PBEsol gives Zr2TiV2N5 (R3m) (+1.5% uniaxial strain along [0001], other dimensions held) a near-Fermi-level density of states (DOS, window half-width ≈ 0.2 eV) of 0.507 states/eV per atom, a strain-induced change in total energy of 2.952 meV atom⁻¹ and an axial stress under uniaxial loading (tensile positive) of 6.811 GPa.
optPBE-vdW gives RhHf5 (C2/m) a near-Fermi-level density of states (DOS, window half-width ≈ 0.2 eV) of 1.052 states/eV per atom.